DFT results

the reaction Ru(CH3C(O)CHC(CH2)O)(acac)* → Ru(acac)* + CH3C(O)CHC(CH2)O* on Ru(10-11), acac: acetylacetonate
functional: harmonic transition-state theory on optB88-vdW//rev-vdW-DF2
remark: the same calculation in rev-vdW-DF2 missed its lab check on barriers
200 °C forward rate constant, log10(k/s⁻¹): 0.3
300 °C forward rate constant, log10(k/s⁻¹): 3.0
400 °C forward rate constant, log10(k/s⁻¹): 4.9

amorphous mixed oxide of indium, gallium and zinc in the atomic proportions 1:3:6, Ga atom (bonded to 4 O; 3.82 Å from the defect) at interstitial H (charge +1; as a hydroxyl; nearest metals Zn at 2.4 Å, Zn at 2.5 Å, Zn at 2.5 Å, Zn at 2.6 Å and Ga at 2.8 Å)
functional: LAK on r2SCAN geometries
remark: such values missed their lab check; a learned potential made the glass
⁷¹Ga quadrupole coupling constant (C_Q): 13.5 MHz

Nb/N co-substituted polar orthorhombic Hf₀.₅Zr₀.₅O₂, Nb at 6.25% of the cation sublattice and N at 3.12% of the anion sublattice, fully relaxed (zero stress), one Hf₁₅Zr₁₅Nb₂O₆₂N₂ SQS realization, single ferroelectric domain, Voigt axes 1 ∥ long lattice vector and 3 ∥ P counted from fluorite
functional: PBEsol
remark: not checked against measurements
piezoelectric constant e33: -1.43 C/m2
piezoelectric constant e31: -1.87 C/m2
piezoelectric constant e32: -1.77 C/m2
piezoelectric constant e15: -0.33 C/m2
piezoelectric constant e24: 0.82 C/m2

beta-SiC, Ga incorporated on the Si sublattice (Ga_Si), q = -1, defect density 1×10²⁰ cm⁻³, without phonon-carrier scattering
functional: r2SCAN + T-matrix and Boltzmann transport
remark: this method missed its lab check on dopants that give free carriers; the defect's scattering is probably a little low; may not be converged in the phonon mesh
lattice thermal conductivity at 300 K with defect scattering from force-constant changes only: 414 W/(m K)

MoH2Cp2 adsorbed on Si-terminated hexagonal MoSi2(10-11)
functional: detailed balance with unit sticking on rev-vdW-DF2
remark: this method missed its lab check on binding energies
log10 of the desorption rate constant in s⁻¹ at 200 °C: 4.5
log10 of the desorption rate constant in s⁻¹ at 300 °C: 6.7
log10 of the desorption rate constant in s⁻¹ at 400 °C: 8.2

gaseous WF2Cl, name: chlorodifluorotungsten
functional: ωB97X-D3(BJ)
stockholder (Hirshfeld) charge on W: 0.60 e
Hirshfeld atomic charge of each F: -0.22 e
stockholder (Hirshfeld) charge on Cl: -0.16 e
integrated spin density on the W atom (Hirshfeld partitioning): 2.70
unpaired spin population on each fluorine from Hirshfeld analysis: 0.09
integrated spin density on the Cl atom (Hirshfeld partitioning): 0.12

reaction Cu(hfac)(vtms)* → Cu(vtms)* + hfac* on Al-terminated θ-CuAl2(001) precovered with 21.9 Cu per nm², 1.83 nm² cell, hfac: hexafluoroacetylacetonate, vtms: vinyltrimethylsilane, SiC5H12
functional: optB88-vdW//rev-vdW-DF2
remark: the same calculation in rev-vdW-DF2 missed its lab check on clean surfaces' barriers; the saddle has no imaginary mode on a rigid slab; the surface itself rearranges; counts from the reactant's rearranged layer; the layer is metastable
transition-state energy referenced to the vapour-phase reactant: -2.27 eV

monoclinic (P21/c) ZrO₂ supercell with 6.25 Sr atoms per 100 cation sites and 3.12 compensating vacancies per 100 O sites, with the dopants filling consecutive cation planes stacked along [001] of the polar phase, variable-cell relaxation to zero stress, Zr₃₀Sr₂O₆₂ supercell
functional: r2SCAN+rVV10
direction-averaged clamped-strain static permittivity: 19.4
minimum principal static dielectric constant (clamped, constant strain): 16.7
ε2^S (static, ε1^S ≤ ε2^S ≤ ε3^S, principal values): 20.0
maximum principal value of the clamped static dielectric tensor (constant strain): 21.5